First-principles data

Within DFT (PBE), InGa2Al3N6 (space group Cm) is found to have a minimum first-shell coordination distance d_min of Ga of 1.938 Å and a distance from Ga to its farthest first-shell neighbor of 2.045 Å.
Ga5Al3N8 (space group Cm) was studied in DFT (PBEsol), where its minimum first-shell coordination distance d_min of Ga equals 1.931 Å and its distance from Ga to its farthest first-shell neighbor equals 1.964 Å.
Within r2SCAN meta-GGA, GaAlSb2 (space group Cm) is found to have a minimum first-shell coordination distance d_min of Ga of 2.657 Å and a distance from Ga to its farthest first-shell neighbor of 2.664 Å.
A two-dimensional structure of ordered In₀.₇₅Ga₀.₂₅S (-0.5% equibiaxial in-plane strain) was studied in DFT (PBEsol) (remark: doubtful), where its minimum first-shell coordination distance d_min of Ga equals 2.348 Å.
Within DFT (PBEsol), monoclinic GaAlNP (space group Cm, no. 8) is found to have a minimum first-shell coordination distance d_min of Ga of 1.980 Å and a distance from Ga to its farthest first-shell neighbor of 2.258 Å.
Within DFT (PBE), ScInGa2N4 (space group Pm) is found to have a minimum first-shell coordination distance d_min of Ga of 1.959 Å and a distance from Ga to its farthest first-shell neighbor of 2.019 Å.
Within DFT (PBEsol), Ga2Al2PSb3 (space group Pm) is found to have a minimum first-shell coordination distance d_min of Ga of 2.398 Å and a distance from Ga to its farthest first-shell neighbor of 2.703 Å.
Within DFT (PBE), In2GaAl3N6 (space group Cm) is found to have a minimum first-shell coordination distance d_min of Ga of 1.958 Å and a distance from Ga to its farthest first-shell neighbor of 2.049 Å.